Calculated properties

Ge2 Ru1 Y3 Zn3 (P-62m, no. 189) by r2SCAN => mass density 6.736 g/cc, average nearest-neighbor distance ⟨dNN⟩ 2.719 Å, a-axis lattice constant 6.937 Å, unit-cell parameter c 4.195 Å, average of the 6 shortest interatomic distances from the Zn site 2.730 Å
Co2 La6 Pt1 (P-31m, no. 162) by SevenNet-0 (machine-learned potential) (remark: doubtful: it relaxed to a cell whose proportions differ from the given one's by over 8%) => lowest optical-branch frequency at the BZ center (negative for an imaginary mode) 17.82 1/cm
Mo2 Ta3 W3 (Cmm2, no. 35) by EAM (force field) => lowest optical-branch frequency at the BZ center (negative for an imaginary mode) 40.72 1/cm
ordered Mg0.4Hg0.6S (I-4m2, no. 119) by PET-OMAD-S (machine-learned potential) (remark: without LO-TO splitting) => highest-frequency Γ mode without LO–TO splitting 361 1/cm